Calculations on the (100) surface of IrO2 in P42/mnm (6.7 Å film) with GGA-PBEsol yield an E_vac − E_F of 6.31 eV.